Calculated properties

With r2SCAN meta-GGA, we obtain for a Si dangling bond (backed by one Ge, one O and one Si) near the interface of HfO2/SiO2 on Si0.75Ge0.25(001) strained to Si (0.6 Å into the Si0.75Ge0.25 from interface 1, the upper (001) face of Si0.75Ge0.25 against SiO2, total charge 0, reaction: Si-H + HF → Si-F + H2) (remark: one path at one site in one model; not checked against measurements) an energy of the reaction's starting structure, taking the isolated uncharged passivated site plus HF in vacuum as zero of 0.45 eV, a transition-state energy relative to the isolated neutral passivated site and gas-phase HF of 1.20 eV, a ΔE of the final state (reference: passivated site alone at q = 0 and free HF) of -1.16 eV and a ΔE(∞), reactants and products each at infinite separation of -1.25 eV.
Calculations on a Ga dangling bond back-bonded to three N atoms near the interface of SiO<sub>2</sub> on the polar faces of GaN (0.7 Å into the GaN from interface 1, the Ga face, (0001), of GaN against SiO2, total charge 0, reaction: Ga-H + HF → Ga-F + H2) with RPBE (remark: one path at one site in one model; the H2 is bound to the site; an end point may not be fully relaxed; not checked against measurements) yield an energy of the reaction's starting structure, taking the isolated uncharged passivated site plus HF in vacuum as zero of 0.26 eV and a ΔE(∞), reactants and products each at infinite separation of -0.36 eV.
With r2SCAN+rVV10, we obtain for a Si dangling bond (backed by three Si, a centre of the Pb family) near the interface of SiO2 on Si(001) (model 2) (1.2 Å into the Si from interface 2, total charge 0, reaction: Si-H + HF → Si-F + H2) (remark: one path at one site in one model; not checked against measurements) an energy of the reaction's starting structure, taking the isolated uncharged passivated site plus HF in vacuum as zero of -0.25 eV, a transition-state energy relative to the isolated neutral passivated site and gas-phase HF of 1.32 eV and a ΔE(∞), reactants and products each at infinite separation of -0.85 eV.
Calculations on a Si dangling bond (backed by three N) near the interface of Si3N4 on the polar faces of GaN (1.0 Å into the amorphous Si3N4 from interface 2, the N face, (000-1), of GaN against Si3N4, total charge 0, reaction: Si-H + HF → Si-F + H2) with RPBE (remark: one path at one site in one model; not checked against measurements) yield an energy of the reaction's starting structure, taking the isolated uncharged passivated site plus HF in vacuum as zero of 0.07 eV, a transition-state energy relative to the isolated neutral passivated site and gas-phase HF of 1.95 eV, a ΔE of the final state (reference: passivated site alone at q = 0 and free HF) of 0.44 eV and a ΔE(∞), reactants and products each at infinite separation of -1.09 eV.
With r2SCAN meta-GGA, we obtain for a silicon dangling bond back-bonded to three oxygen atoms near the interface of SiO<sub>2</sub> with Si<sub>0.75</sub>Ge<sub>0.25</sub>(001) coherently strained to Si (3.6 Å into the amorphous SiO2 from interface 2, total charge 0, reaction: Si-H + HF → Si-F + H2) (remark: one path at one site in one model; not checked against measurements) an energy of the reaction's starting structure, taking the isolated uncharged passivated site plus HF in vacuum as zero of -0.45 eV, a transition-state energy relative to the isolated neutral passivated site and gas-phase HF of 1.16 eV and a ΔE(∞), reactants and products each at infinite separation of -1.48 eV.